Computed values

a-HfO2 with an OH site density of 6.7 sites/nm², inhibitor layer of pyridine (bound by pyridine → pyridine*), 1.19 nm² cell by HSE06-D3(BJ)//r²SCAN+rVV10 (remark: r2SCAN+rVV10 missed its lab check on layers' densities and losses; one more molecule would fit; one patch of a glass that a learned potential made; this layer may not form) -> saturation coverage (until sites run out or further molecules gain over 0.5 eV less than the first) 0.8 molecules per nm²
a-Si3N4 with 4.3 F/nm² and 4.3 NH/nm², inhibitor layer of aniline (bound by aniline → C6H6N* + H*, opening a bond of the surface), 1.16 nm² cell by r²SCAN+rVV10 (remark: this method missed its lab check on layers' densities and losses; one patch of a glass that a learned potential made; the slab has a lower form; this layer may not form) -> saturation coverage (until sites run out or further molecules gain over 0.8 eV less than the first) 3.4 molecules per nm²
bare Cu(100), inhibitor layer of (dimethylamino)trimethylsilane (bound by SiMe3(NMe2) → SiC5H14N* + ½ H2), 1.01 nm² cell by rev-vdW-DF2//r²SCAN+rVV10 (remark: r2SCAN+rVV10 missed its lab check on layers' densities and losses; the full layer is unfavourable at 200 °C and 100 Pa) -> saturation coverage (until sites run out or further molecules gain over 0.5 eV less than the first) 2.0 molecules per nm²
bare ruthenium(0001), inhibitor layer of phenol (bound by phenol → C6H5O* + ½ H2), 1.57 nm² cell by rev-vdW-DF2//r²SCAN+rVV10 (remark: r2SCAN+rVV10 missed its lab check on layers' densities and losses) -> saturation coverage (until sites run out or further molecules gain over 2.0 eV less than the first) 2.5 molecules per nm²
a-Al2O3 with an OH site density of 7.2 sites/nm², inhibitor layer of methanethiol (bound by MeSH + OH* → CH3S* + H2O), 1.11 nm² cell by rev-vdW-DF2//r²SCAN+rVV10 (remark: r2SCAN+rVV10 missed its lab check on layers' densities and losses; one patch of a glass that a learned potential made; the full layer is unfavourable at 200 °C and 100 Pa; the slab has a lower form) -> saturation coverage (until sites run out or further molecules gain over 0.5 eV less than the first) 5.4 molecules per nm²
a-SiO2 with an OH site density of 4.1 sites/nm², inhibitor layer of 1,3-diisopropylimidazol-2-ylidene (bound by IiPr + H* → C9H17N2*), 1.45 nm² cell by ωB97M-V//r²SCAN+rVV10 (remark: r2SCAN+rVV10 missed its lab check on layers' densities and losses; one more molecule would fit; one patch of a glass that a learned potential made; the slab has a lower form) -> saturation coverage (until sites run out or further molecules gain over 0.6 eV less than the first) 0.7 molecules per nm²
bare TiN(100), inhibitor layer of chlorotrimethylsilane (bound by SiMe3Cl → SiC3H9* + Cl*), 1.78 nm² cell by r²SCAN+rVV10 (remark: this method missed its lab check on layers' densities and losses; its electronic state is in doubt) -> saturation coverage (until sites run out or further molecules gain over 0.5 eV less than the first) 2.2 molecules per nm²
bare Mo(110), inhibitor layer of N,N-dimethylaniline (bound by PhNMe2 → C8H10N* + ½ H2), 1.54 nm² cell by RPBE//r²SCAN+rVV10 (remark: r2SCAN+rVV10 missed its lab check on layers' densities and losses) -> saturation coverage (until sites run out or further molecules gain over 2.0 eV less than the first) 2.0 molecules per nm²
bare tungsten(110), inhibitor layer of pyrrole (bound by pyrrole → C4H4N* + ½ H2), 1.48 nm² cell by r²SCAN+rVV10 (remark: this method missed its lab check on layers' densities and losses; the full layer is unfavourable at 200 °C and 100 Pa) -> saturation coverage (until sites run out or further molecules gain over 2.0 eV less than the first) 4.7 molecules per nm²